Computed values

Pt$_{2}$Cu$_{3}$ [R$\bar{3}$m, rhombohedral]
functional: MACE-MPA-0 (machine-learned potential)
remark: without LO-TO splitting
highest zone-center phonon: 235 cm-1

Na2CuAg3Cl6 [C2], -1.2% biaxial strain in the (100) plane
functional: PBEsol
lowest optical phonon at the zone centre (negative if imaginary): 21.13 cm⁻¹

ScAlO$_{3}$ [R3c, rhombohedral]
functional: TASK
remark: doubtful
electron effective mass: 2.73 m_e

KHBr$_{2}$ [R$\bar{3}$m, rhombohedral]
functional: vdW-DF2
remark: doubtful: it relaxed to a cell whose proportions differ from the given one's by over 8%
volume: 36.0 Å³/atom

ordered SnZnSe$_{1.5}$Te$_{0.5}$ [Cm, monoclinic]
functional: PBEsol
remark: doubtful: the gap is so narrow that the bands may be inverted
electron effective mass: 0.21 m_e

Ta2VCo2Ru [C2/m]
functional: WC
density of states within about 0.2 eV of the Fermi level: 1.052 states/eV per atom

B$_{2}$NP [P3m1, trigonal], (11$\bar{2}$0) in-plane biaxial strain of +3%
functional: HSE06
computed band gap: 1.12 eV

TiZn$_{2}$Al [P4/mmm, tetragonal]
functional: PET-OMAD-S (machine-learned potential)
shear modulus (Hill average): 64.28 GPa
Young's modulus (Hill average): 158.0 GPa
elastic constant C11: 167.1 GPa
elastic constant C12: 62.94 GPa
elastic constant C13: 64.18 GPa
elastic constant C33: 158.2 GPa